Computed values

tetragonal ZrSiO4 (space group I41/amd, tetragonal), missing silicon atom, charge -1, spin 1/2, about C1 symmetry, nucleus: Zr with 8 O at 2.10 to 2.28 Å, 3.1 Å from the atom with the most spin | HSE06 (remark: the state is in doubt) | ⁹¹Zr nuclear quadrupole coupling constant (NQCC): -14.0 MHz | EFG asymmetry parameter η: 0.75 | site spin magnetisation (Voronoi-cell integration): 0.003 electrons | d-orbital spin population in the atom's PAW sphere: 0.002 electrons
Al-terminated θ-CuAl2(101) with a flat, clean surface, as-cut spacing of 0.34 Å from the top layer to the (Cu) layer below, primitive surface cell | r2SCAN + Boltzmann transport (remark: this method missed its lab check on pure metals) | non-specularity 1 − p of electron scattering (0 if specular): 0.946 | thickness-normalized surface resistivity contribution, Δρ·t per surface, thick film, current-direction average: 14.21 μΩ cm nm | resistivity increase due to surface scattering times film thickness, per surface, for thick films carrying current along [010]: 14.96 μΩ cm nm | resistivity increase due to surface scattering times film thickness, per surface, for thick films carrying current along [10-1]: 13.48 μΩ cm nm | fraction of drift momentum lost in electron scattering, 1 - p, before relaxation (0 if specular): 0.973 | resistivity size-effect coefficient per surface, Δρ × t, thick-film limit, diffuse limit (p = 0): 15.02 μΩ cm nm
α-BeO, germanium replacing beryllium, direction-averaged, q = +2, n_def = 1e20 cm⁻³, carrier-phonon scattering not included | PBEsol (partly with r2SCAN force constants) + T-matrix and Boltzmann transport (remark: the same calculation in r2SCAN missed its lab check on dopants that give free carriers; the defect's scattering is probably a little low) | κ_lat(200 K): 206 W/m-K | κ_lat(400 K): 130 W/m-K | κ_lat(600 K): 94.6 W/m-K
bare TiN(100) versus amorphous SiO2 with 4.1 OH per nm², initial uptake of bis(cyclopentadienyl)ruthenium after the inhibitor butanal (100 Pa; a layer with a one-molecule gap in each cell wherever it stays), precursor at 10 Pa | transition-state theory on optB88-vdW//r2SCAN+rVV10 (no better than guessing on published processes) (remark: r2SCAN+rVV10 missed its lab check on sticking probabilities; first steps on ideal surfaces, not a film's selectivity; one patch of a glass that a learned potential made; the limits are for a further step that takes 1 s or no time; the slab has a lower form; this approach missed its lab check on selectivity; uptake on TiN(100) is rough) | lower bound on log10 of the TiN(100):SiO2 uptake-rate ratio at 150 °C: -21.5 | lower bound on log10 of the TiN(100):SiO2 uptake-rate ratio at 250 °C: -18.3 | lower bound on log10 of the TiN(100):SiO2 uptake-rate ratio at 350 °C: -17.4 | log10(r_TiN(100)/r_SiO2) upper bound (150 °C): -19.4 | log10(r_TiN(100)/r_SiO2) upper bound (250 °C): -16.5 | log10(r_TiN(100)/r_SiO2) upper bound (350 °C): -14.5
O vacancy near the interfaces of Hf0.5Zr0.5O2 over SiO2 on Si(001), 1.7 Å into the amorphous SiO2 from interface 3, the second interface of SiO2 with Hf0.5Zr0.5O2, at a site bonded to 2 Si | HSE06 (remark: one site in one model; this method missed its lab check) | isotropic hyperfine coupling constant A_iso of the 29Si nucleus with the most spin density, charge state +1: -1147.2 MHz
Ir 4-mer on Si(111) with a complete CH3 termination of one CH3 on every top Si atom, without surface reaction | r2SCAN+rVV10 (remark: this method missed its lab check) | energy of the heaped or upright form less the flat-lying form: -0.43 eV
alpha-quartz SiO2, iridium at an interstitial site, spin-polarized, total moment 1 μB at charge state 0 and 0 μB at charge state -1 | HSE06 (remark: such barriers missed their lab check, and real ones can be far lower) | Eb,n (classical, CC diagram, q = 0 before capture): 0.60 eV | Eb (Marcus), electron capture, q = 0: 0.35 eV
Ta(NtBu)(NEt2)3 adsorbed on bare Ir(111), coverage 0.63 per nm², intact | vdW-DF2 (remark: the same calculation in r2SCAN+rVV10 missed its lab check) | adsorption energy (negative if bound): -0.63 eV